Computed values

[r2SCAN meta-GGA] Rh3Sr2(0001) surface (space group No. 166): vacuum work function = 1.81 eV
[r2SCAN meta-GGA] Au5Ca6Sb(013) surface (space group No. 71): vacuum work function = 2.96 eV
[r2SCAN+rVV10] InNi2Sb (space group No. 51): V/N = 16.9 Å^3/atom
[r2SCAN+rVV10] tribarium tungstate (Ba3WO6) (space group No. 225): V/N = 17.2 Å^3/atom
[r2SCAN meta-GGA] Ir19Al18Si24 (space group I4/mmm): V/N = 15.1 Å^3/atom
[r2SCAN meta-GGA] ThGeO (space group Cmcm): V/N = 18.5 Å^3/atom
[DFT (PBEsol)] Co3Ge2 (space group No. 62): net magnetic moment μ = 0.00 μB per atom
[r2SCAN+rVV10] Ba3Ge2Bi3O3H3 (space group No. 12): area-normalized exfoliation energy = 19.2 meV/Å^2, IP of the freestanding monolayer = 1.05 eV, net sheet magnetisation of a free-standing layer = 0 μB per nm², calculated offset of the lowest direct gap above the band gap Eg in a free-standing single layer = 0.00 eV, calculated Eg(monolayer) − Eg(bulk) = -0.03 eV
[r2SCAN+rVV10] AlVP4O14 (space group No. 2): formation energy = -2.53 eV/atom
[r2SCAN+U] K3MoO5 (space group C2/c): V/N = 18.1 Å^3/atom
[r2SCAN meta-GGA] WTi4C5 (space group No. 194): shear modulus μ = 212 GPa, modulus of elasticity in tension = 510 GPa
[r2SCAN meta-GGA] Ti3Os5Ge2 (space group I4/m), (211) surface (remark: may be polar): surface formation energy = 2.88 J/m²